{"formula": "monoclinic RbAg2AuS2", "sg": "#15", "xc": "MACE-MPA-0 (machine-learned potential)", "average volume per atom [Å^3/atom]": 31}
{"formula": "trigonal NbWMoTe6", "sg": "#156", "xc": "r2SCAN+rVV10", "elastic constant C33 [GPa]": 36.07, "elastic constant C44 [GPa]": 16.29, "Poisson's ratio (Voigt–Reuss–Hill average)": 0.226}
{"formula": "orthorhombic ordered VSi0.5Ge0.5", "sg": "#26", "xc": "PET-OMat-S (machine-learned potential)", "average volume per atom [Å^3/atom]": 14}
{"formula": "monoclinic HfZrTiNi4As3P", "sg": "#6", "case": "under biaxial strain of +1% in the (001) plane", "xc": "PBEsol", "remark": "doubtful: the average over energy may be far from the value at the Fermi level itself, and can even change the other way", "density of states within about 0.4 eV of the Fermi energy [states/eV per atom]": 0.416}
{"formula": "monoclinic SrLi2Se2", "sg": "#15", "xc": "DD-r2SCANH", "theoretical minimum direct band gap [eV]": 4.607}
{"formula": "rhombohedral AlBAs2", "sg": "#160", "xc": "PBEsol", "theoretical minimum direct band gap [eV]": 0.519}
{"formula": "orthorhombic Hg2ZnSSe2", "sg": "#36", "xc": "PET-MAD-S 1.6 (machine-learned potential)", "modulus of rigidity (Hill average) [GPa]": 18.10, "VRH-averaged elastic modulus E [GPa]": 48.87, "Poisson's ratio (Voigt–Reuss–Hill average)": 0.350, "polycrystalline longitudinal sound velocity [km/s]": 3.345, "polycrystalline transverse sound velocity [km/s]": 1.607, "Debye temperature from elastic wave velocities [K]": 181.7}
{"formula": "tetragonal Pb2CuInO3S", "sg": "#129", "xc": "r2SCAN", "E_onset (α = 10 μm⁻¹) [eV]": 1.934, "R(589 nm) [%]": 28.65, "refractive index at 589 nm": 3.195, "k at 589 nm": 0.562, "refractive index at 193 nm": 1.971, "k at 193 nm": 1.940}